Simulation summary

Within r2SCAN+rVV10, triclinic Hg₄C₄PN₇ in No. 1 (remark: doubtful: the cell and its end members may not have kept one structure) is found to have an energy of mixing from HgCN2 and HgCP2 in the P21/c structure of -40.82 meV/atom. monoclinic Hg₂C₂P₃N in No. 4 was studied in rVV10 (remark: doubtful: the cell and its end members may not have kept one structure), where its energy of mixing from HgCN2 and HgCP2 in the P21/c structure equals -92.89 meV/atom.